- R3m phase of InGaZnO4 with titanium impurities occupying 6.25% of the gallium lattice sites (7.7×10²⁰ per cm³), Ga/Zn layer-ordered crystal, periodic neutral dopants, pristine r2SCAN cell, no SOC: r²SCAN (remark: the same calculation in HSE06 missed its lab check) theoretical electron-induced band gap change in the pristine host (jellium model, equal carrier density) -0.001 eV, optical band gap widening (undoped host, same electron concentration, jellium background) 1.007 eV, optical effective mass m*_opt of the dopant-free host with as many extra electrons and a uniform neutralizing background 0.390 m_e, unscreened ħω_p (undoped host, same electron count, jellium background) 1.65 eV
- 2H-WS2 (P63/mmc) with a substitutional As_S density of 7.7×10²⁰ cm⁻³ (2.08% of the S sublattice), periodically doped bulk layered solid, neutral dopants, cell held at the pristine r2SCAN+rVV10 size and shape, no spin-orbit interaction: LAK on r2SCAN+rVV10 geometries (remark: the same calculation in HSE06 missed its lab check) theoretical energy gap change of the dopant-free host with an equal number of holes in a homogeneous neutralizing background 0.003 eV, hole optical mass in the jellium-doped pure host at equal carrier density 0.777 m_e, unscreened ħω_p (undoped host, same hole concentration in jellium) 1.17 eV
- GaN (P63mc) at a doping level of 1.2×10²¹ cm⁻³ (2.78% substitution of Ga by Ge), periodically repeated neutral dopants, lattice constants fixed at the undoped r2SCAN values, no SOC: r²SCAN (remark: the same calculation in HSE06 missed its lab check) theoretical electron-induced band gap change in the pristine host (jellium model, equal carrier density) -0.023 eV, optical band gap widening (undoped host, same electron concentration, jellium background) 1.509 eV, optical effective mass m*_opt of the dopant-free host with as many extra electrons and a uniform neutralizing background 0.462 m_e, unscreened ħω_p (undoped host, same electron count, jellium background) 1.91 eV
- InP (F-43m) with 6.25% of the P atoms replaced by Si (1.2×10²¹ cm⁻³), periodically repeated neutral impurity, at the pure host's r2SCAN+rVV10 lattice constants, SOC not included: TASK on r2SCAN geometries (remark: the same calculation in HSE06 missed its lab check) theoretical energy gap change of the dopant-free host with an equal number of holes in a homogeneous neutralizing background 0.029 eV, increase in the optical gap ΔEg,opt (undoped host, equal hole density in jellium) 0.529 eV, hole optical mass in the jellium-doped pure host at equal carrier density 0.526 m_e, unscreened ħω_p (undoped host, same hole concentration in jellium) 1.79 eV
- Si3Ge (P-4m2) doped to a level of 2.5×10²⁰/cm³ by replacing 2.08% of its Ge with P, ordered alloy supercell, periodic charge-neutral doping, pristine r2SCAN lattice constants, SOC not included: r²SCAN (remark: the same calculation in HSE06 missed its lab check) theoretical electron-induced band gap change in the pristine host (jellium model, equal carrier density) 0.000 eV
- In-substituted Si3Ge (P-4m2, 4.17% of the Si sublattice, dopant concentration 1.5×10²¹ cm⁻³), ordered alloy, periodic array of neutral dopants, site beside 2 Si and 2 Ge, at the undoped r2SCAN lattice, site symmetry mm2, no spin-orbit coupling: TASK on r2SCAN geometries (remark: the same calculation in HSE06 missed its lab check; another form is close in energy, and other methods may prefer it) theoretical energy gap change of the dopant-free host with an equal number of holes in a homogeneous neutralizing background 0.034 eV, hole optical mass in the jellium-doped pure host at equal carrier density 0.345 m_e, unscreened ħω_p (undoped host, same hole concentration in jellium) 2.45 eV
- 3C polytype of SiC (F-43m) in which antimony substitutes for 0.926% of the silicon atoms (4.5×10²⁰ dopants per cm³), periodically repeated neutral dopants, lattice constants fixed at the undoped r2SCAN values, no SOC: r²SCAN (remark: the same calculation in HSE06 missed its lab check) theoretical electron-induced band gap change in the pristine host (jellium model, equal carrier density) -0.004 eV, optical effective mass m*_opt of the dopant-free host with as many extra electrons and a uniform neutralizing background 0.326 m_e, unscreened ħω_p (undoped host, same electron count, jellium background) 1.38 eV
- Sb-doped SiGe (F-43m, 8.7×10²⁰ cm⁻³, 3.7% of Ge sites substituted), ordered alloy supercell, periodic charge-neutral doping, pristine r2SCAN lattice constants, SOC not included: LAK on r2SCAN geometries (remark: the same calculation in HSE06 missed its lab check) theoretical electron-induced band gap change in the pristine host (jellium model, equal carrier density) -0.004 eV, optical effective mass m*_opt of the dopant-free host with as many extra electrons and a uniform neutralizing background 0.385 m_e, unscreened ħω_p (undoped host, same electron count, jellium background) 1.76 eV
- InGaZnO4 (R3m) with Zr on 25% of the Zn sites (3.1×10²¹ cm⁻³), crystal with Ga and Zn in separate layers, periodic array of neutral dopants, at the undoped r2SCAN lattice, no spin-orbit coupling: HSE06 on r2SCAN geometries (remark: this method missed its lab check) theoretical electron-induced band gap change in the pristine host (jellium model, equal carrier density) -0.433 eV, optical band gap widening (undoped host, same electron concentration, jellium background) 2.531 eV, optical effective mass m*_opt of the dopant-free host with as many extra electrons and a uniform neutralizing background 0.707 m_e, unscreened ħω_p (undoped host, same electron count, jellium background) 3.46 eV
- Ga-doped SiGe (F-43m, 2.2×10²⁰ cm⁻³, 0.926% of Ge sites substituted), ordered alloy supercell, periodic charge-neutral doping, pristine r2SCAN lattice constants, SOC not included: r²SCAN (remark: the same calculation in HSE06 missed its lab check) theoretical energy gap change of the dopant-free host with an equal number of holes in a homogeneous neutralizing background 0.005 eV, hole optical mass in the jellium-doped pure host at equal carrier density 0.288 m_e, unscreened ħω_p (undoped host, same hole concentration in jellium) 1.02 eV
- B-doped SiGe (F-43m, 2.2×10²⁰ cm⁻³, 0.926% of Si sites substituted), ordered alloy supercell, periodic charge-neutral doping, pristine r2SCAN lattice constants, SOC not included: TASK on r2SCAN geometries (remark: the same calculation in HSE06 missed its lab check) theoretical energy gap change of the dopant-free host with an equal number of holes in a homogeneous neutralizing background 0.005 eV, hole optical mass in the jellium-doped pure host at equal carrier density 0.264 m_e, unscreened ħω_p (undoped host, same hole concentration in jellium) 1.06 eV
- Sb-doped SiGe (F-43m, 3.7×10²⁰ cm⁻³, 1.56% of Ge sites substituted), ordered alloy supercell, periodic charge-neutral doping, pristine r2SCAN lattice constants, SOC not included: TASK on r2SCAN geometries (remark: the same calculation in HSE06 missed its lab check) theoretical electron-induced band gap change in the pristine host (jellium model, equal carrier density) -0.013 eV, optical effective mass m*_opt of the dopant-free host with as many extra electrons and a uniform neutralizing background 0.322 m_e, unscreened ħω_p (undoped host, same electron count, jellium background) 1.25 eV
- 3C polytype of SiC (F-43m) in which phosphorus substitutes for 1.56% of the silicon atoms (7.6×10²⁰ dopants per cm³), periodically repeated neutral dopants, lattice constants fixed at the undoped r2SCAN values, no SOC: r²SCAN (remark: the same calculation in HSE06 missed its lab check) theoretical electron-induced band gap change in the pristine host (jellium model, equal carrier density) -0.006 eV, optical effective mass m*_opt of the dopant-free host with as many extra electrons and a uniform neutralizing background 0.343 m_e, unscreened ħω_p (undoped host, same electron count, jellium background) 1.74 eV
- ZnO:Si (P6₃mc) with [Si] = 5.9×10²⁰ cm⁻³ (1.39% of Zn sites), periodically repeated neutral dopants, lattice constants fixed at the undoped r2SCAN values, no SOC: r²SCAN (remark: the same calculation in HSE06 missed its lab check) theoretical electron-induced band gap change in the pristine host (jellium model, equal carrier density) -0.025 eV, optical band gap widening (undoped host, same electron concentration, jellium background) 1.335 eV, optical effective mass m*_opt of the dopant-free host with as many extra electrons and a uniform neutralizing background 0.469 m_e, unscreened ħω_p (undoped host, same electron count, jellium background) 1.86 eV
- F-43m 3C-SiC with Te impurities filling 6.25% of the Si sites (N_Te = 3.0×10²¹ cm⁻³), periodically repeated neutral dopants, lattice constants fixed at the undoped r2SCAN values, no SOC: HSE06 on r2SCAN geometries (remark: this method missed its lab check) theoretical electron-induced band gap change in the pristine host (jellium model, equal carrier density) -0.203 eV, optical effective mass m*_opt of the dopant-free host with as many extra electrons and a uniform neutralizing background 0.434 m_e, unscreened ħω_p (undoped host, same electron count, jellium background) 4.38 eV
- 4H-SiC (P63mc) with P on 2.78% of the Si sites (1.3×10²¹ cm⁻³), periodic array of neutral dopants, site beside 4 C (quasi-cubic), at the undoped r2SCAN lattice, site symmetry 3m, no spin-orbit coupling: r²SCAN (remark: the same calculation in HSE06 missed its lab check; another form is close in energy, and other methods may prefer it) theoretical electron-induced band gap change in the pristine host (jellium model, equal carrier density) -0.012 eV, optical effective mass m*_opt of the dopant-free host with as many extra electrons and a uniform neutralizing background 0.443 m_e, unscreened ħω_p (undoped host, same electron count, jellium background) 2.05 eV
- Si (Fd-3m) with As on 0.781% of the Si sites (3.9×10²⁰ cm⁻³), periodic array of neutral dopants, at the undoped r2SCAN lattice, no spin-orbit coupling: LAK on r2SCAN geometries (remark: the same calculation in HSE06 missed its lab check) theoretical electron-induced band gap change in the pristine host (jellium model, equal carrier density) -0.002 eV, optical effective mass m*_opt of the dopant-free host with as many extra electrons and a uniform neutralizing background 0.341 m_e, unscreened ħω_p (undoped host, same electron count, jellium background) 1.25 eV
- Ia-3 In2O3 containing 1.9×10²¹ Cl atoms/cm³ in place of 4.17% of the O atoms, periodically repeated neutral dopants, lattice constants fixed at the undoped r2SCAN values, no SOC: LAK on r2SCAN geometries (remark: the same calculation in HSE06 missed its lab check) theoretical electron-induced band gap change in the pristine host (jellium model, equal carrier density) -0.014 eV, optical band gap widening (undoped host, same electron concentration, jellium background) 1.671 eV, optical effective mass m*_opt of the dopant-free host with as many extra electrons and a uniform neutralizing background 0.462 m_e, unscreened ħω_p (undoped host, same electron count, jellium background) 2.39 eV
- GaN:Zn (P6₃mc) with [Zn] = 6.1×10²⁰ cm⁻³ (1.39% of Ga sites), periodically repeated neutral dopants, lattice constants fixed at the undoped r2SCAN values, no SOC: TASK on r2SCAN geometries (remark: the same calculation in HSE06 missed its lab check) theoretical energy gap change of the dopant-free host with an equal number of holes in a homogeneous neutralizing background 0.018 eV, increase in the optical gap ΔEg,opt (undoped host, equal hole density in jellium) 0.193 eV, hole optical mass in the jellium-doped pure host at equal carrier density 1.43 m_e, unscreened ħω_p (undoped host, same hole concentration in jellium) 0.767 eV
- SiGe (F-43m) with 6.25% of the Si atoms replaced by Ga (1.5×10²¹ cm⁻³), ordered alloy supercell, periodic charge-neutral doping, pristine r2SCAN lattice constants, SOC not included: TASK on r2SCAN geometries (remark: the same calculation in HSE06 missed its lab check) theoretical energy gap change of the dopant-free host with an equal number of holes in a homogeneous neutralizing background 0.035 eV, hole optical mass in the jellium-doped pure host at equal carrier density 0.322 m_e, unscreened ħω_p (undoped host, same hole concentration in jellium) 2.50 eV
- Zn-doped InAs (F-43m, 2.8×10²⁰ cm⁻³, 1.56% of In sites substituted), periodically repeated neutral impurity, at the pure host's r2SCAN+rVV10 lattice constants, SOC not included: r²SCAN (remark: the same calculation in HSE06 missed its lab check) theoretical energy gap change of the dopant-free host with an equal number of holes in a homogeneous neutralizing background 0.005 eV, increase in the optical gap ΔEg,opt (undoped host, equal hole density in jellium) 0.252 eV, hole optical mass in the jellium-doped pure host at equal carrier density 0.470 m_e, unscreened ħω_p (undoped host, same hole concentration in jellium) 0.903 eV
- GaN (P63mc) at a doping level of 1.2×10²¹ cm⁻³ (2.78% substitution of Ga by Be), periodically repeated neutral dopants, lattice constants fixed at the undoped r2SCAN values, no SOC: TASK on r2SCAN geometries (remark: the same calculation in HSE06 missed its lab check) theoretical energy gap change of the dopant-free host with an equal number of holes in a homogeneous neutralizing background 0.035 eV, increase in the optical gap ΔEg,opt (undoped host, equal hole density in jellium) 0.312 eV, hole optical mass in the jellium-doped pure host at equal carrier density 1.40 m_e, unscreened ħω_p (undoped host, same hole concentration in jellium) 1.10 eV
- SiGe (F-43m) with 6.25% of the Si atoms replaced by Al (1.5×10²¹ cm⁻³), ordered alloy supercell, periodic charge-neutral doping, pristine r2SCAN lattice constants, SOC not included: TASK on r2SCAN geometries (remark: the same calculation in HSE06 missed its lab check) theoretical energy gap change of the dopant-free host with an equal number of holes in a homogeneous neutralizing background 0.035 eV, hole optical mass in the jellium-doped pure host at equal carrier density 0.322 m_e, unscreened ħω_p (undoped host, same hole concentration in jellium) 2.50 eV
- 4H-SiC:N (P63mc, [N] = 1.3×10²¹ cm⁻³, 2.78% of C sites), neutral dopant in a periodic supercell, hexagonal site with 4 Si neighbors, undoped r2SCAN lattice parameters, 3m site symmetry, without SOC: r²SCAN (remark: the same calculation in HSE06 missed its lab check; another form is close in energy, and other methods may prefer it) theoretical electron-induced band gap change in the pristine host (jellium model, equal carrier density) -0.012 eV, optical effective mass m*_opt of the dopant-free host with as many extra electrons and a uniform neutralizing background 0.443 m_e, unscreened ħω_p (undoped host, same electron count, jellium background) 2.05 eV